Calculated properties

Cd₃PbSTe₃ in No. 156, at the lattice parameters of Cd₃HgSTe₃ by HISS+SOC -> computed bandgap 1.3 eV
Cs3RbI4 in Cmmm by hybrid DFT (HSE06) -> computed bandgap 4.8 eV